Computed values

4H-SiC [P63mc], Ba on Si's site, on the 2a site with 4 C neighbours at a mean 1.88 Å
functional: r2SCAN meta-GGA
remark: the spin is unsure
number of unpaired electrons in the +1 charge state: 3
number of unpaired electrons in the 0 charge state: 2
number of unpaired electrons in the -1 charge state: 1
number of unpaired electrons in the -2 charge state: 0.0
μ_Ba in the PAW sphere at defect charge state q = +1: 0.18 Bohr magnetons
μ_Ba in the PAW sphere at defect charge state q = 0: 0.13 Bohr magnetons

diamond (C), potassium interstitial
functional: r2SCAN meta-GGA
remark: the spin is unsure; a lower state may be missing
number of unpaired electrons in the +1 charge state: 2
number of unpaired electrons in the 0 charge state: 1
μ_K in the PAW sphere at defect charge state q = +1: 0.51 Bohr magnetons
μ_K in the PAW sphere at defect charge state q = 0: 0.28 Bohr magnetons

ZrO2 [P42/nmc], interstitial Ag
functional: r2SCAN meta-GGA
remark: the spin is unsure; a lower state may be missing
number of unpaired electrons in the +2 charge state: 1
number of unpaired electrons in the +1 charge state: 0.0
number of unpaired electrons in the -1 charge state: 0.0
μ_Ag in the PAW sphere at defect charge state q = +2: 0.33 Bohr magnetons

α-Ga2O3, substitutional gold on the gallium site
functional: r2SCAN meta-GGA
remark: the spin is unsure
number of unpaired electrons in the +2 charge state: 0.0
number of unpaired electrons in the +1 charge state: 1
number of unpaired electrons in the 0 charge state: 2
number of unpaired electrons in the -1 charge state: 1
number of unpaired electrons in the -2 charge state: 0.0
μ_Au in the PAW sphere at defect charge state q = +1: 0.39 Bohr magnetons